First-principles data

Ti₂RuRhCo₂Al₂ (P4̄m2)
functional: PBEsol
lattice constant a: 4.166 angstrom
lattice parameter c: 5.921 angstrom
D_calc: 7.619 g/cm³
mean nearest-neighbour (NN) spacing: 2.551 angstrom
average nearest-neighbor distance around Ti (CN = 8): 2.555 angstrom

Ti₄GaGe₇ (C2), substitutional Pb on the Ge site (Pb_Ge) (site 1 of 5), sublattice concentration 1/28
functional: r²SCAN
substitution energy: 1.5 eV

KCdBiCl₆(112̄0) slab (P312), slab thickness = 10.4 Å
functional: HSE06
calculated VBM–CBM gap: 4.5 eV

KPtF₆(112̄0) slab (R3̄m), slab thickness = 3.8 Å
functional: r²SCAN
WF: 8.4 eV

SnTe (P3̄m1), neutral Sn-site vacancy (V_Sn), 36-atom cell, Te-rich growth conditions
functional: optPBE-vdW
remark: doubtful: it includes the strain energy of another functional's geometry
energy of formation: -0.4 eV

Cd₃ZnSe₂Te₂ (R3m)
functional: AM05
calculated maximum bandgap in the neighbourhood of the Fermi energy: 0.355 eV
calculated HOMO-LUMO energy gap ΔEHL: 0.355 eV

Cs₂Te₃ (Immm), substitutional Se on the Te site (Se_Te) (4-fold site), sublattice concentration 1/21
functional: HSE06
remark: doubtful: the cells may differ in a second way, such as a distortion that only some of them made, so their differences needn't come from the stated change
lattice constant a: 4.500 angstrom
b-axis length: 8.949 angstrom
lattice parameter c: 11.16 angstrom
average bond length at the dopant site (4 nearest neighbors): 2.886 angstrom
change in average atomic volume: 1.601 %

scheelite HfGeO₄, substitutional H on the O site (H_O), sublattice concentration 1/16
functional: PBEsol
substitution energy: 5.1 eV

Na2PdO3 (C2/m), Ca substituting for Na (site 2 of 3), 1 in 12
functional: AM05
remark: doubtful: it includes the strain energy of another functional's geometry
substitution energy: -2.6 eV

Pb₄CdS₅ (I4)
functional: PET-OMat-S (machine-learned potential)
Voigt–Reuss–Hill shear modulus: 20.46 GPa
VRH Young's modulus: 53.49 GPa
elastic stiffness coefficient c11: 92.02 GPa
elastic stiffness coefficient c12: 46.72 GPa
elastic stiffness coefficient c13: 18.05 GPa
elastic stiffness coefficient c33: 75.22 GPa

Ni₁₀SiGe (P1̄)
functional: PBEsol
mean atomic volume: 11 A^3/atom

KNa₂CrO₄(100) slab (I4̄2m), slab thickness = 5.7 Å
functional: r²SCAN+rVV10
conduction band minimum below the vacuum level: 3.2 eV

wurtzite SiC, substitutional Au on the Si site (Au_Si), 4.17% Au substitution
functional: MS-B86bl
calculated maximum bandgap in the neighbourhood of the Fermi energy: 1.419 eV
calculated HOMO-LUMO energy gap ΔEHL: 0.403 eV
observed: undoped SiC (2H, P63mc): band gap 3.33 eV (indirect)

VW(110) slab (P4/nmm), slab thickness = 8.7 Å
functional: HSE06
remark: doubtful: it includes the strain energy of another functional's geometry
specific surface energy: 3.2 J/m^2

CrIr₂Rh (P4/mmm), neutral Rh-site vacancy (V_Rh), 32 atoms per supercell
functional: r²SCAN+rVV10
remark: doubtful
net spin magnetic moment per cell: 12.52 μ_B

Ca₃InO (Pm3̄m)
functional: r²SCAN
lattice constant a: 4.863 angstrom

Sr2Cu (I4/mmm)
functional: HISS
calculated VBM–CBM gap: 0.0 eV

Sr₂PdIn₂(010) slab (C2/m), slab thickness = 8.8 Å
functional: r²SCAN+SOC
D(E) averaged from about 0.2 eV below to about 0.2 eV above EF: 0.625 states/eV per atom

Ti₅Te₄ (I4/m), substitutional Cu on the Ti site (Cu_Ti) (12-fold site), sublattice concentration 1/15
functional: r²SCAN
substitution energy: 1.0 eV

Fr₂PdH₆ (Fm3̄m), neutral native H interstitial (Hᵢ), 36 atoms per supercell
functional: MS0
net spin magnetic moment per cell: 1 μ_B

Mo₄Co₃ (P6/mmm)
functional: LDA
formation energy: 0.0 eV atom⁻¹

NbP2 (C2/m)
functional: PET-OMAD-S (machine-learned potential)
mean atomic volume: 16 A^3/atom

Y₄Rh₃Au (P4/mmm), neutral Y-on-Rh antisite (Y_Rh) (site 2 of 2), 32-site supercell, all Δμ = 0 relative to the elemental phases
functional: HSE06
remark: doubtful: it includes the strain energy of another functional's geometry
energy of formation: 3.9 eV

Pb₂Sn₄CdHgTe₈ (Fmmm)
functional: SevenNet-0 (machine-learned potential)
shear sound speed (polycrystalline): 1.526 km s⁻¹
θD^el: 158.9 K